| Crystal | Space group | Case | Theory | Remark | Result |
|---|---|---|---|---|---|
| AlSb (aluminum antimonide) | F-43m | In on the Al site (In$_{Al}$) | r2SCAN+rVV10 | - | Bader charge on In for defect charge state q = 0 0.52 e |
| HfSiO$_{4}$ (hafnium silicate) | I4$_{1}$/amd | In on the Hf site (In$_{Hf}$) | r²SCAN | this charge state isn't settled | Bader charge on In for defect charge state q = -3 2.10 e |
| clean In$_{2}$O$_{3}$(111) slab with the bixbyite structure | - | top In atom (originally bonded to 5 O) carrying 1 HCOO (the surface has 1 H on its O atoms), surface area of 1.78 nm² per cell | r2SCAN+rVV10 | a state may be metastable | Bader charge on In 1.99 e; net Bader charge of all ligands -0.74 e; outward displacement of the In atom 0.12 angstrom; d$_{min}$(In–surface) 2.10 angstrom; N$_{b}$(In–surface), remaining 5 |
| clean GaAs (110) | - | reaction In (adatom) + Ga (top layer) → In (top layer) + Ga (adatom) (incorporation of an adatom), A = 1.35 nm² per surface cell | r2SCAN+rVV10 | - | Bader charge of the In atom (as an adatom) 0.41 e; Bader charge of the In atom (in the top layer) 0.77 e |
| bixbyite yttria | - | In on the Y site (In$_{Y}$), 8a site, CN = 6 (O), d$_{avg}$ = 2.28 Å | r²SCAN | - | Bader charge on In for defect charge state q = 0 1.94 e; Bader charge on In for defect charge state q = -2 0.76 e |
| InF3(01-12) | - | top In atom (originally bonded to 6 F) carrying 2 py (py = pyridine), 1.17 nm² cell | r2SCAN+rVV10 | a state may be metastable; crowded by its periodic images | Bader charge on In 2.08 e; net Bader charge of all ligands 0.38 e; outward displacement of the In atom 1.57 angstrom; d$_{min}$(In–surface) 2.08 angstrom; N$_{b}$(In–surface), remaining 4 |